Calculated properties

At the HSE06 on r2SCAN geometries level, a Zn atom (bonded to 3 O; to 4 O without the defect; 1.61 Å from the defect) at an O vacancy (charge 0; the missing O was bonded to 1 Ga and 2 Zn; nearest metals Ga at 1.5 Å, Zn at 1.6 Å, Zn at 2.0 Å, Zn at 3.5 Å and Zn at 3.6 Å) in a-InGaZnO (In:Ga:Zn = 1:1:2) (remark: such values missed their lab check; a learned potential made the glass) shows a nuclear quadrupole coupling constant C_Q of ⁶⁷Zn of 18.9 MHz.
At the r2SCAN with semicore states level, a Zn atom (bonded to 4 O at 1.93 to 2.07 Å) in amorphous In-Ga-Zn oxide (In:Ga:Zn = 1:3:6) (defect-free, quenched sample 1) (remark: such values missed their lab check; a learned potential made the glass) shows a nuclear quadrupole coupling constant C_Q of ⁶⁷Zn of -18.6 MHz.
According to HSE06 on r2SCAN geometries, a Zn atom (neighbours O at 2.02, 2.03 and 2.12 Å; H at 1.66 Å; nearest metal Zn at 2.80 Å; 1.54 Å from the defect) at an O vacancy holding one H (charge +1; as H on metal; the missing O was bonded to 1 In and 2 Zn; nearest metals Zn at 1.5 Å, Zn at 1.6 Å, In at 2.5 Å, Ga at 2.9 Å and Zn at 3.4 Å) in underdense amorphous InGaZnO4 of density 5.53 g/cm³ (remark: such values missed their lab check; a learned potential made the glass) has a nuclear quadrupole coupling constant C_Q of ⁶⁷Zn of 19.8 MHz and an electric field gradient asymmetry parameter of 0.40.
At the HSE06 on r2SCAN geometries level, a Zn atom (bonded to 5 O at 1.95 to 2.39 Å) in amorphous In-Zn-O with In:Zn = 1:3 (no defects, quench #1) (remark: such values missed their lab check; a learned potential made the glass) shows a nuclear quadrupole coupling constant C_Q of ⁶⁷Zn of -16.3 MHz.